First-principles data

Within r2SCAN meta-GGA, vanadium on the Pb site in PbSe$_2$ [I4/mcm] (6.25% V) is found to have a lattice constant a of 6.452 Å, a lattice constant c of 7.745 Å, a mean distance from the doped site to its 8 nearest neighbours of 2.792 Å and a change in volume per atom of -1.508 %.